Calculated properties

We ran GGA-PBE on RuCoNi2Si8 (P2/m, monoclinic) (under biaxial strain of +2.4% in the (001) plane, other dimensions fixed) and found that its density of states within about 0.4 eV of the Fermi level is 0.317 states/eV per atom and its mean in-plane stress, positive in tension is 7.392 GPa.

We ran GGA-PBEsol on FeNi2O4 (Fd-3m, cubic) (under biaxial strain of +1.5% in the (001) plane, other dimensions fixed) (remark: doubtful) and found that its density of states within about 0.4 eV of the Fermi level is 0.798 states/eV per atom, its energy relative to the unstrained cell is 5.706 meV/atom and its mean in-plane stress, positive in tension is 6.934 GPa.

When SnSClI (Cm, monoclinic) (in the SnSeClI lattice) is calculated with PBE+D3, the density of states within about 0.4 eV of the Fermi level is 0.221 states/eV per atom.

When VTaNbC3 (P-3m1, trigonal) (ordering with P-3m1 symmetry, 0% of pairs unlike) is calculated with GGA-PBEsol, the density of states within about 0.4 eV of the Fermi level is 0.429 states/eV per atom and the energy relative to the P3m1 order is 7.521 meV/atom.

When Fe8Co5Ni3 (P2/m, monoclinic) (under biaxial strain of +1.6% in the (001) plane, other dimensions fixed) is calculated with GGA-PBEsol, the density of states within about 0.4 eV of the Fermi level is 0.944 states/eV per atom, the spin polarisation near the Fermi level is -67.60 % and the largest spin moment on one atom is 2.783 μB.

We ran GGA-PBEsol on CuO2 (Fd-3m, cubic) (external pressure of 8 GPa) and found that its density of states within about 0.4 eV of the Fermi level is 1.053 states/eV per atom and its largest spin moment on one atom is 0.000 μB.

When Hf2Ru2AsP (P-6, hexagonal) is calculated with LDA, the density of states within about 0.4 eV of the Fermi level is 0.480 states/eV per atom.

When ordered Ta0.5Nb0.5N (P-6, hexagonal) (under biaxial strain of -2.4% in the (0001) plane, other dimensions fixed) is calculated with GGA-PBE, the density of states within about 0.4 eV of the Fermi level is 0.133 states/eV per atom and the mean in-plane stress, positive in tension is -18.77 GPa.